O vacancy with added 2 H near the interface of La-doped HfO2/SiO2 on Si(001), 0.2 Å into the amorphous HfO2 from interface 2, the first interface of SiO2 with HfO2; r²SCAN (remark: one site in one model; shallow levels aren't counted; the passivant doesn't stay bonded at the defect; its depth differs with its charge); stable charge state at the Si VBM: 4 e; equilibrium defect charge for the Fermi level at EC of Si: 0.00 e
structural model 3 of the Si(001)/SiO2 interface, Si dangling bond (backed by three Si, a centre of the Pb family) with added O near the interface, 0.9 Å into the Si from interface 1; TASK (remark: one site in one model; shallow levels aren't counted; a lower structure may be missing; the passivant also bonds to other atoms; includes a wider rearrangement of the stack; its rebonding leaves an atom further out short of a bond); stable charge state at the Si VBM: 0.00 e; equilibrium defect charge for the Fermi level at EC of Si: -1 e